Formula	Symmetry	Case	Functional	Remark	Result
CaCdSi2O6	C2/c, #15	-	PBE+D3(BJ)	-	hole mass (harmonic mean over directions) 2.304 m_e
NaMn2InTe4	I-42m, #121	uniaxial strain ε = +3% along [110]	DFT (PBE)	doubtful	hole mass (harmonic mean over directions) 1.664 m_e
ordered Sc0.5In0.5N	P3m1, #156	-	AM05	doubtful	hole mass (harmonic mean over directions) 0.555 m_e
ScGe2SbTe5	P3m1, #156	(0001)-plane biaxial strain: +2.4%	rev-vdW-DF2	-	hole mass (harmonic mean over directions) 0.124 m_e; energy relative to the unstrained cell 7.933 meV/atom; mean in-plane stress, positive in tension 1.788 GPa
W4S3Se5	P3m1	+2.25% uniaxial strain along [0001]	r2SCAN+D3(BJ)	-	hole mass (harmonic mean over directions) 0.899 m_e; energy relative to the unstrained cell 1.304 meV/atom; uniaxial stress, positive in tension 0.987 GPa
BiAlO3	R3m, #160	at 7.5 GPa	DFT (PBEsol)	-	hole mass (harmonic mean over directions) 1.394 m_e
ordered W0.5Mo0.5Se2	C2/m, #12	-	GFN1-xTB (tight binding)	-	hole mass (harmonic mean over directions) 1.123 m_e
diindium pentatelluride (In2Te5)	I4/m, #87	-	optB88-vdW	-	hole mass (harmonic mean over directions) 0.291 m_e